Simulation summary

ZrCuGe (space group P4/nmm)
functional: DFT-PBEsol
remark: without LO-TO splitting
highest optical phonon frequency at Γ: 256 cm^-1

Hf2TiSi2 (space group P4/mbm, No. 127)
functional: SevenNet-0 (machine-learned potential)
remark: without LO-TO splitting
highest optical phonon frequency at Γ: 408 cm^-1

Ag3Cu4 (space group R-3m, No. 166)
functional: MACE-MPA-0 (machine-learned potential)
remark: without LO-TO splitting
highest optical phonon frequency at Γ: 230 cm^-1

TaCu2 (space group P6/mmm)
functional: PET-OMat-S (machine-learned potential)
remark: without LO-TO splitting
highest optical phonon frequency at Γ: 259 cm^-1

Hf2RuRh (space group P4/mmm, No. 123)
functional: BLYP
remark: without LO-TO splitting
highest optical phonon frequency at Γ: 174 cm^-1

LiLuS2 (space group I41/amd, No. 141)
functional: DFT-PBEsol
remark: without LO-TO splitting
highest optical phonon frequency at Γ: 297 cm^-1

CsLiTeCl6 (space group P312, No. 149)
functional: DFT-PBEsol
remark: without LO-TO splitting
highest optical phonon frequency at Γ: 304 cm^-1

Pd4Te (space group P-421c, No. 114)
functional: MACE-MPA-0 (machine-learned potential)
remark: without LO-TO splitting
highest optical phonon frequency at Γ: 200 cm^-1

ZrPdSn (space group P63/mmc, No. 194)
functional: DFT-PBEsol
remark: without LO-TO splitting
highest optical phonon frequency at Γ: 225 cm^-1

CsLiSeO4 (space group F-43m, No. 216)
functional: MACE-MPA-0 (machine-learned potential)
remark: without LO-TO splitting
highest optical phonon frequency at Γ: 837 cm^-1

MnCu3Al6 (space group P3m1)
functional: MACE-MPA-0 (machine-learned potential)
remark: without LO-TO splitting
highest optical phonon frequency at Γ: 333 cm^-1

Fe3Ga2 (space group R-3m, No. 166)
functional: DFT-PBEsol
remark: without LO-TO splitting
highest optical phonon frequency at Γ: 316 cm^-1